At the rev-vdW-DF2 level, Mo(CH3NCH2)(N(CH3)2)3 adsorbed on Mo(321) (remark: this method missed its lab check; some starts fell apart, so it may be short-lived) shows a ΔE_form (ref. Mo(s), CH4(g), NH3(g), H2(g)) of 4.86 eV.
At the HSE06 (relaxed in HSE06) level, interstitial O in amorphous In-Ga-Zn-O with an In:Ga:Zn atomic ratio of 3:2:1 (at a site where it rests at charge 0 as a peroxide ion, with O bonded to Ga at 1.91 Å, In at 2.16 Å, and O bonded to Zn at 1.98 Å, Ga at 2.01 Å, Fermi level at the conduction band minimum, against ½O2) (remark: a learned potential made the glass; not checked against measurements, and a related check on crystals missed; one site in one model) shows a formation energy at charge 0 of 0.81 eV, a formation energy at charge -1 of 0.41 eV and a formation energy at charge -2 of -1.01 eV.
According to HISS, interstitial F in amorphous In-Ga-Zn-O with an In:Ga:Zn atomic ratio of 1:3:2 (fluoride when the charge is -1, with F bonds of 2.12 Å to In, 2.35 Å to Zn and 2.39 Å to a second In, Fermi level at the CB minimum, μ_F taken from ½F2) (remark: a learned potential made the glass; not checked against measurements; one site in one model) has a formation energy at charge -1 of -4.10 eV.
According to r²SCAN, one added water molecule (whole or as two hydroxyls) in amorphous InGaZnO4 (cooled at 270 K/ps) (at a site beside a void where it rests at charge 0 as two hydroxyls, with O bonded to Ga at 1.91 Å, In at 2.22 Å, Zn at 2.35 Å, and O bonded to Zn at 2.00 Å, Zn at 2.06 Å, In at 2.25 Å, Fermi level at the conduction band minimum, against water vapour) (remark: a learned potential made the glass; not checked against measurements, and a related check on crystals missed; without dispersion; one site in one model; includes a lasting rearrangement of the glass) has a formation energy at charge 0 of -1.54 eV.
According to RPBE//rev-vdW-DF2, Ta(N(CH3)2)3(NH2) adsorbed on N-terminated ε-TaN(10-11) (remark: the same calculation in rev-vdW-DF2 missed its lab check) has a ΔE_form (ref. Ta(s), CH4(g), NH3(g), H2(g)) of 4.46 eV.
According to optB88-vdW//rev-vdW-DF2, cyclo-C(CCH3)CHCH(O)CHCH adsorbed on Ru(10-11) (remark: the same calculation in rev-vdW-DF2 missed its lab check) has a formation energy (gas-phase references: CH4, H2O, H2) of 5.40 eV.
According to RPBE//rev-vdW-DF2, CH3CH2CH2CH adsorbed on Al/Ni-terminated NiAl(110) (remark: the same calculation in rev-vdW-DF2 missed its lab check) has a formation energy (reference species: CH4(g), H2(g)) of 4.52 eV.
At the r2SCAN+rVV10//rev-vdW-DF2 level, the CH3CH2CH adsorbate on (021)-oriented C49 TiSi2 terminated by its Si plane (lattice constants a < c < b) (remark: the same calculation in rev-vdW-DF2 missed its lab check) shows a formation energy (reference species: CH4(g), H2(g)) of 2.02 eV.